- (100)-oriented tetragonal Ir1 Ni1 O6 Sr2 surface (I4/m), film 8.2 angstroms in thickness: DFT-PBEsol net spin moment 0.35 Bohr magnetons per atom
- Na2AuCoO4 (Amm2), (010) surface, 7.2 Å film: DFT-r2SCAN (remark: not the ground state) net spin moment 0.25 Bohr magnetons per atom